First-principles data

SrZnMnF6 in P312
functional: r²SCAN+U and HSE06
remark: signs depend on the cell's orientation
piezoelectric stress coefficient (e14): -0.02 C/m²
piezoelectric stress coefficient (e22): -0.07 C/m²

La3InO6 in Cmc21
functional: DFT-r2SCAN
remark: signs depend on the cell's orientation
piezoelectric stress coefficient (e15): 0.29 C/m²
piezoelectric stress coefficient (e24): 0.37 C/m²
piezoelectric stress coefficient (e31): -0.07 C/m²
piezoelectric stress coefficient (e32): 0.08 C/m²
piezoelectric stress coefficient (e33): 0.22 C/m²

ordered Cd0.5Zn0.5Te in Cm
functional: r²SCAN+rVV10 and r²SCAN
remark: signs depend on the cell's orientation
piezoelectric stress coefficient (e31): -0.03 C/m²
piezoelectric stress coefficient (e32): 0.02 C/m²
piezoelectric stress coefficient (e33): 0.06 C/m²
piezoelectric stress coefficient (e35): 0.00 C/m²

Zr3SnO8 in P-43m
functional: DFT-r2SCAN
remark: signs depend on the cell's orientation
piezoelectric stress coefficient (e14): 1.95 C/m²

GaAlS3 in Cmc21
functional: r²SCAN+rVV10 and r²SCAN
remark: signs depend on the cell's orientation
piezoelectric stress coefficient (e15): -0.28 C/m²
piezoelectric stress coefficient (e24): -0.08 C/m²
piezoelectric stress coefficient (e31): -0.19 C/m²
piezoelectric stress coefficient (e32): -0.05 C/m²
piezoelectric stress coefficient (e33): 0.07 C/m²

KCu2VSe4 in Ama2
functional: DFT-r2SCAN
remark: signs depend on the cell's orientation
piezoelectric stress coefficient (e15): 0.61 C/m²
piezoelectric stress coefficient (e24): 0.08 C/m²
piezoelectric stress coefficient (e31): 0.07 C/m²
piezoelectric stress coefficient (e32): 0.04 C/m²
piezoelectric stress coefficient (e33): 0.15 C/m²

AlZrSbO6 in P42nm
functional: DFT-r2SCAN
remark: signs depend on the cell's orientation
piezoelectric stress coefficient (e15): -0.43 C/m²
piezoelectric stress coefficient (e31): -0.23 C/m²
piezoelectric stress coefficient (e33): 0.12 C/m²

SrGa4O7 in Pmn21
functional: DFT-r2SCAN
remark: signs depend on the cell's orientation
piezoelectric stress coefficient (e15): 0.27 C/m²
piezoelectric stress coefficient (e24): 0.43 C/m²
piezoelectric stress coefficient (e31): 0.20 C/m²
piezoelectric stress coefficient (e32): 0.12 C/m²
piezoelectric stress coefficient (e33): 2.05 C/m²

Ba2SnOF6 in Cc
functional: DFT-r2SCAN
remark: signs depend on the cell's orientation
piezoelectric stress coefficient (e11): 0.13 C/m²
piezoelectric stress coefficient (e12): 0.09 C/m²
piezoelectric stress coefficient (e13): -0.04 C/m²
piezoelectric stress coefficient (e15): -0.11 C/m²
piezoelectric stress coefficient (e24): -0.15 C/m²
piezoelectric stress coefficient (e26): 0.10 C/m²

Li3Nb4O12 in P1
functional: r²SCAN and HSE06
remark: signs depend on the cell's orientation
piezoelectric stress coefficient (e31): -0.32 C/m²
piezoelectric stress coefficient (e32): -0.21 C/m²
piezoelectric stress coefficient (e33): -1.81 C/m²
piezoelectric stress coefficient (e34): 0.05 C/m²
piezoelectric stress coefficient (e35): -0.42 C/m²
piezoelectric stress coefficient (e36): -0.35 C/m²

phenakite-type LiGaSiO4
functional: DFT-r2SCAN
remark: signs depend on the cell's orientation
piezoelectric stress coefficient (e11): 0.01 C/m²
piezoelectric stress coefficient (e14): 0.00 C/m²
piezoelectric stress coefficient (e15): -0.03 C/m²
piezoelectric stress coefficient (e22): 0.03 C/m²
piezoelectric stress coefficient (e31): -0.02 C/m²
piezoelectric stress coefficient (e33): 0.11 C/m²

InGa3Se4 in P63mc
functional: r²SCAN+rVV10 and r²SCAN
remark: signs depend on the cell's orientation
piezoelectric stress coefficient (e15): 0.00 C/m²
piezoelectric stress coefficient (e31): -0.04 C/m²
piezoelectric stress coefficient (e33): -0.04 C/m²

Ni2FeGeO6 in P1
functional: r²SCAN+U and HSE06
remark: signs depend on the cell's orientation
piezoelectric stress coefficient (e11): -0.29 C/m²
piezoelectric stress coefficient (e12): 0.25 C/m²
piezoelectric stress coefficient (e13): 0.10 C/m²
piezoelectric stress coefficient (e14): -0.10 C/m²
piezoelectric stress coefficient (e15): 1.01 C/m²
piezoelectric stress coefficient (e16): 0.39 C/m²

ordered ZnSnSb1.5P0.5 in C2
functional: r²SCAN+rVV10 and r²SCAN
remark: signs depend on the cell's orientation
piezoelectric stress coefficient (e14): -0.05 C/m²
piezoelectric stress coefficient (e16): 0.09 C/m²
piezoelectric stress coefficient (e21): 0.13 C/m²
piezoelectric stress coefficient (e22): 0.06 C/m²
piezoelectric stress coefficient (e23): 0.01 C/m²
piezoelectric stress coefficient (e25): -0.08 C/m²

ordered HfSe1.5S1.5 in Pm
functional: r²SCAN+rVV10 and r²SCAN
remark: signs depend on the cell's orientation
piezoelectric stress coefficient (e31): 0.02 C/m²
piezoelectric stress coefficient (e32): 0.02 C/m²
piezoelectric stress coefficient (e33): 0.04 C/m²
piezoelectric stress coefficient (e35): 0.00 C/m²

PtP2S6 in C2
functional: r²SCAN+rVV10 and r²SCAN
remark: signs depend on the cell's orientation
piezoelectric stress coefficient (e34): 0.01 C/m²
piezoelectric stress coefficient (e36): 0.00 C/m²

Nd3CuGeS7 in P63
functional: DFT-r2SCAN
remark: signs depend on the cell's orientation
piezoelectric stress coefficient (e14): -0.06 C/m²
piezoelectric stress coefficient (e15): -0.22 C/m²
piezoelectric stress coefficient (e31): -0.42 C/m²
piezoelectric stress coefficient (e33): 1.01 C/m²

CaBi2PdO6 in R3
functional: DFT-r2SCAN
remark: signs depend on the cell's orientation
piezoelectric stress coefficient (e11): -2.08 C/m²
piezoelectric stress coefficient (e14): -1.42 C/m²
piezoelectric stress coefficient (e15): -2.35 C/m²
piezoelectric stress coefficient (e22): -2.14 C/m²
piezoelectric stress coefficient (e31): -2.08 C/m²
piezoelectric stress coefficient (e33): -1.82 C/m²

SrCa2WO6 in R3
functional: DFT-r2SCAN
remark: signs depend on the cell's orientation
piezoelectric stress coefficient (e11): -0.17 C/m²
piezoelectric stress coefficient (e14): 0.13 C/m²
piezoelectric stress coefficient (e15): -0.55 C/m²
piezoelectric stress coefficient (e22): -0.11 C/m²
piezoelectric stress coefficient (e31): -0.31 C/m²
piezoelectric stress coefficient (e33): -0.80 C/m²

La3CdAlS7 in P63
functional: DFT-r2SCAN
remark: signs depend on the cell's orientation
piezoelectric stress coefficient (e14): -0.01 C/m²
piezoelectric stress coefficient (e15): 0.09 C/m²
piezoelectric stress coefficient (e31): 0.04 C/m²
piezoelectric stress coefficient (e33): -1.65 C/m²

BaAu2SnSeS3 in P1
functional: r²SCAN+rVV10 and r²SCAN
remark: signs depend on the cell's orientation
piezoelectric stress coefficient (e21): 0.06 C/m²
piezoelectric stress coefficient (e22): 0.04 C/m²
piezoelectric stress coefficient (e23): -0.13 C/m²
piezoelectric stress coefficient (e24): 0.06 C/m²
piezoelectric stress coefficient (e25): 0.05 C/m²
piezoelectric stress coefficient (e26): 0.00 C/m²

La3CoO6 in Cmc21
functional: r²SCAN+U and HSE06
remark: signs depend on the cell's orientation
piezoelectric stress coefficient (e15): 0.10 C/m²
piezoelectric stress coefficient (e24): -0.12 C/m²
piezoelectric stress coefficient (e31): -0.33 C/m²
piezoelectric stress coefficient (e32): -0.49 C/m²
piezoelectric stress coefficient (e33): -0.33 C/m²

Co2VO3(PO4) in Cm
functional: r²SCAN+U and HSE06
remark: signs depend on the cell's orientation
piezoelectric stress coefficient (e31): -0.36 C/m²
piezoelectric stress coefficient (e32): 0.18 C/m²
piezoelectric stress coefficient (e33): 0.20 C/m²
piezoelectric stress coefficient (e35): 0.26 C/m²

KSbP2Se6 in P21
functional: r²SCAN+rVV10 and r²SCAN
remark: signs depend on the cell's orientation
piezoelectric stress coefficient (e14): 0.07 C/m²
piezoelectric stress coefficient (e16): -0.17 C/m²
piezoelectric stress coefficient (e21): -0.27 C/m²
piezoelectric stress coefficient (e22): -0.38 C/m²
piezoelectric stress coefficient (e23): -0.17 C/m²
piezoelectric stress coefficient (e25): 0.05 C/m²

In4Sn3O12 in P1
functional: DFT-r2SCAN
remark: signs depend on the cell's orientation
piezoelectric stress coefficient (e31): -0.09 C/m²
piezoelectric stress coefficient (e32): -0.33 C/m²
piezoelectric stress coefficient (e33): -0.68 C/m²
piezoelectric stress coefficient (e34): 0.42 C/m²
piezoelectric stress coefficient (e35): 0.14 C/m²
piezoelectric stress coefficient (e36): 0.03 C/m²

Cs2Hg3I8 in Cm
functional: r²SCAN+rVV10 and r²SCAN
remark: signs depend on the cell's orientation
piezoelectric stress coefficient (e31): 0.14 C/m²
piezoelectric stress coefficient (e32): 0.07 C/m²
piezoelectric stress coefficient (e33): 0.27 C/m²
piezoelectric stress coefficient (e35): 0.04 C/m²

NiCO4 in P21
functional: r²SCAN+U and HSE06
remark: signs depend on the cell's orientation
piezoelectric stress coefficient (e34): -0.01 C/m²
piezoelectric stress coefficient (e36): -0.01 C/m²

AgSiP in R3m
functional: DFT-r2SCAN
remark: signs depend on the cell's orientation
piezoelectric stress coefficient (e15): -0.08 C/m²
piezoelectric stress coefficient (e22): 0.07 C/m²
piezoelectric stress coefficient (e31): -0.03 C/m²
piezoelectric stress coefficient (e33): 0.25 C/m²

GeNb2O6 in Cc
functional: DFT-r2SCAN
remark: signs depend on the cell's orientation
piezoelectric stress coefficient (e11): 1.03 C/m²
piezoelectric stress coefficient (e12): 0.62 C/m²
piezoelectric stress coefficient (e13): 0.53 C/m²
piezoelectric stress coefficient (e15): 0.28 C/m²
piezoelectric stress coefficient (e24): 0.97 C/m²
piezoelectric stress coefficient (e26): 0.04 C/m²

Ag3PtF7 in Cm
functional: DFT-r2SCAN
remark: signs depend on the cell's orientation
piezoelectric stress coefficient (e31): -0.24 C/m²
piezoelectric stress coefficient (e32): 0.03 C/m²
piezoelectric stress coefficient (e33): -0.32 C/m²
piezoelectric stress coefficient (e35): 0.12 C/m²

NbSeO5 in P1
functional: r²SCAN+rVV10 and r²SCAN
remark: signs depend on the cell's orientation
piezoelectric stress coefficient (e11): 0.42 C/m²
piezoelectric stress coefficient (e12): 0.19 C/m²
piezoelectric stress coefficient (e13): 0.05 C/m²
piezoelectric stress coefficient (e14): -0.27 C/m²
piezoelectric stress coefficient (e15): 0.03 C/m²
piezoelectric stress coefficient (e16): 0.50 C/m²

SrAg2GeSeS3 in P1
functional: DFT-r2SCAN
remark: signs depend on the cell's orientation
piezoelectric stress coefficient (e31): -0.10 C/m²
piezoelectric stress coefficient (e32): -0.01 C/m²
piezoelectric stress coefficient (e33): 0.36 C/m²
piezoelectric stress coefficient (e34): 0.08 C/m²
piezoelectric stress coefficient (e35): -0.01 C/m²
piezoelectric stress coefficient (e36): -0.12 C/m²